Calculated properties

Crystal & Symmetry & Theory & Result \\
\hline
ScNiPb & P-62m, no. 189 & r2SCAN & interband ε2 (3 eV) 20; interband ε2 (5 eV) 8.5 \\
ScIr$_{3}$B & Pm-3m, no. 221 & r2SCAN & interband ε2 (3 eV) 24; interband ε2 (5 eV) 12 \\
LaNi$_{3}$CuZn & P2/m, no. 10 & r2SCAN & interband ε2 (3 eV) 11; interband ε2 (5 eV) 6.4 \\
CaLaMg$_{2}$Au$_{4}$ & R-3m, no. 166 & r2SCAN & interband ε2 (3 eV) 7.4; interband ε2 (5 eV) 5.3 \\
CrRh2 & I4/mmm & r2SCAN & interband ε2 (0.5 eV) 139; interband ε2 (0.75 eV) 89; interband ε2 (1 eV) 70; interband ε2 (1.25 eV) 62; interband ε2 (1.5 eV) 47; interband ε2 (2 eV) 37 \\
Sr$_{2}$Pd$_{4}$Sn$_{3}$Ge & P-4m2, no. 115 & r2SCAN & interband ε2 (0.5 eV) 46; interband ε2 (0.75 eV) 69; interband ε2 (1 eV) 41; interband ε2 (1.25 eV) 25; interband ε2 (1.5 eV) 16; interband ε2 (2 eV) 7.8 \\
YHf5N6 & C2/m & r2SCAN & interband ε2 (0.5 eV) 38; interband ε2 (0.75 eV) 9.9; interband ε2 (1 eV) 4.1; interband ε2 (1.25 eV) 2.2; interband ε2 (1.5 eV) 1.3; interband ε2 (2 eV) 0.66 \\
Sr$_{2}$Pt$_{3}$AuGe$_{4}$ & P-4m2, no. 115 & r2SCAN & interband ε2 (3 eV) 6.5; interband ε2 (5 eV) 6.8 \\